| Formula | Symmetry | Theory | Result |
|---|---|---|---|
| tetragonal AuSe | I4/m | LDA | density of states within about 0.2 eV of the Fermi level 0.255 states/eV per atom |
| cubic IrRu3 | Pm-3m | HSE06 | density of states within about 0.2 eV of the Fermi level 0.638 states/eV per atom; mean Fermi velocity 9.075 10⁵ m/s |